Calculated properties

## MnPd3Cu4 in Immm, No. 71
r²SCAN results
E_form: -0.22 eV/atom

## NaTlMgBr4 in P21/m
r2SCAN+rVV10 results
E_form: -1.46 eV/atom

## ZrCr2CP in Cmcm, No. 63
r²SCAN results
E_form: -0.60 eV/atom

## EuCmV2O8 in I-4m2, No. 119
r²SCAN results
E_form: -3.07 eV/atom

## NaBi2NbO6 in P21/c, No. 14
r²SCAN results
E_form: -1.98 eV/atom

## MgSnI4 in C2/m, No. 12
r2SCAN+rVV10 results
E_form: -0.86 eV/atom

## Fr2Pd3Po4 in Fmmm
r2SCAN+rVV10 results
E_form: -0.55 eV/atom

## La5PtSb2 in Pbam, No. 55
r2SCAN+rVV10 results
E_form: -1.14 eV/atom

## Sc2CuAl8 in P4/mmm, No. 123
r²SCAN results
E_form: -0.37 eV/atom

## ScRuSbO6 in P42nm
r²SCAN results
E_form: -2.06 eV/atom

## La4O2Se3 in C2/m, No. 12
r²SCAN results
E_form: -2.80 eV/atom

## Tl2Ni2O5 in P4/mmm
r2SCAN+U results
E_form: -0.78 eV/atom

## KAsP2O8 in P-3, No. 147
r²SCAN results
E_form: -2.06 eV/atom

## Sr2PdCuAl4 in Amm2, No. 38
r²SCAN results
E_form: -0.49 eV/atom

## Y2NbRu5B2 in P4/mbm, No. 127
r²SCAN results
E_form: -0.51 eV/atom

## Ba4SrIr in C2/c, No. 15
r²SCAN results
E_form: -0.15 eV/atom

## KAm(NH2)4 in C2/c
r²SCAN results
E_form: -0.50 eV/atom

## HfSiP in P4/nmm, No. 129
r²SCAN results
E_form: -0.82 eV/atom

## Ti4Co5Ga in P4/mmm
r²SCAN results
E_form: -0.40 eV/atom

## Sc2MgBi in P4/mmm, No. 123
r²SCAN results
E_form: -0.41 eV/atom

## PtCu4Zn3 in Pmma, No. 51
r²SCAN results
E_form: -0.18 eV/atom

## Bi2AsS in R-3m, No. 166
r2SCAN+rVV10 results
E_form: -0.08 eV/atom

## Rb2RaO2 in P21/c, No. 14
r2SCAN+rVV10 results
E_form: -1.67 eV/atom

## Li2Sr2UTe5 in C2/m
r2SCAN+rVV10 results
E_form: -1.44 eV/atom